Crystal  System  Theory  Rh–C distance in the transition state, breaking bond [Å]  Magnitude of the TS imaginary frequency with the slab atoms held fixed [cm^-1]  q_Bader(ads) at the TS [e]  ΔZPE‡ (forward) [eV]
dissociation of Rh(CH2CHCH2)(CO)2* into Rh(CH2CHCH2)(CO)* and CO* on the Rh(211) surface precovered with CO at 7.5 nm⁻²  A = 1.07 nm²  rev-vdW-DF2  2.35  134  -0.03  -0.03